When the reaction Mg-O-H* + LaCp3 → Mg-O-La(C5H5)2* + CpH (next cycle's ligand exchange; following O-H* + MgCp2 → O-Mg(C5H5)* + CpH and then O-Mg(C5H5)* + H2O → O-Mg(OH)* + CpH; the grafted Mg is bonded to two O and one OH of the surface) on α-cristobalite SiO2(101) with 4.9 single silanols per nm² (1.63 nm² cell) is calculated with transition-state theory on r²SCAN+rVV10 (remark: this method missed its lab check on barriers; the reference surface relaxed to a lower form; the starting fragment isn't quite the equation's), the common logarithm of the rate coefficient in s⁻¹ for reaction from the adsorbed state at T = 100 °C is 8.4, the common logarithm of the rate coefficient in s⁻¹ for reaction from the adsorbed state at T = 200 °C is 9.3, the common logarithm of the rate coefficient in s⁻¹ for reaction from the adsorbed state at T = 300 °C is 9.9 and the common logarithm of the rate coefficient in s⁻¹ for reaction from the adsorbed state at T = 400 °C is 10.3.